Compound	Symmetry	System	Method	Result
Li2SrAg2P2	R-3m	(10-11) surface, 11.0 Å film	GGA-PBEsol	ionisation energy 3.45 eV
Al2BP2As	I-4m2, No. 119	(100) slab, 7.3 Å thick	r²SCAN+D4+SOC	surface formation energy 0.98 J m⁻²